DFT results

amorphous InGaZnO4 of low density (5.24 g/cm³), Zn atom (bonded to 4 O; 3.72 Å from the defect) at interstitial H (charge -1; as a hydroxyl; nearest metals Zn at 2.4 Å, Ga at 2.6 Å, In at 2.6 Å, In at 2.7 Å and Ga at 2.9 Å) by r²SCAN (remark: not checked against measurements; a learned potential made the glass; metals trap two of the electrons, and in HSE06 such forms are almost never as stable as charge +1; without the cell's charged background, about 0.2 eV higher per unit of positive charge; with the core hole its sign may differ) => Zn 1s binding energy shift in the initial-state approximation, relative to the Zn mean in the pristine film -0.27 eV, Zn 1s BE shift (initial state only, same atom, defective minus pristine) -0.11 eV